DFT results

## tetragonal RbLiHgCl4 (I-4)
HSEsol results
computed least direct gap: 4.58 eV
density: 3.44 g/cm³
energy above competing phases: 25 meV/atom

## tetragonal Na2BaTiO4 (I-42m)
HSE06 hybrid DFT results
computed least direct gap: 5.89 eV

## trigonal Mn4AsCl5 (P31m)
r2SCAN+U results
computed least direct gap: 3.10 eV

## tetragonal Ba2PdO2F2 (I4/mmm)
HSE06 hybrid DFT results
computed least direct gap: 1.66 eV

## monoclinic PbSn2Br6 (C2/m)
HSE06 hybrid DFT results
computed least direct gap: 3.17 eV

## monoclinic KCr2Si2O8 (Cm)
r2SCAN meta-GGA results
computed least direct gap: 0.68 eV

## GeTa2O6 (Pmn21)
HSE06 hybrid DFT results
computed least direct gap: 2.44 eV

## monoclinic CsBiP2S6 (P2_1)
HSE06 hybrid DFT results
computed least direct gap: 3.26 eV